First-principles data

According to r2SCAN meta-GGA, Au₃Sr₂ (space group Immm, No. 71) has a NN Au–Au separation of 2.86 Å and a closest Sr–Au contact distance of 3.17 Å.
According to r2SCAN+U, As₂KMnO₇ (space group P1̄, No. 2) has a closest As–O contact distance of 1.64 Å, a closest Mn–O contact distance of 1.92 Å and a closest K–O contact distance of 2.74 Å.
At the r2SCAN+rVV10 level, Tl3La2BiTe6 (space group C2/m) shows a closest Bi–Te contact distance of 3.16 Å, a closest La–Te contact distance of 3.22 Å and a closest Tl–Te contact distance of 3.43 Å.
According to r2SCAN meta-GGA, CN₂O₂Y₆ (space group C2/m, No. 12) has a closest Y–O contact distance of 2.38 Å, a closest Y–C contact distance of 2.39 Å and a closest Y–N contact distance of 2.41 Å.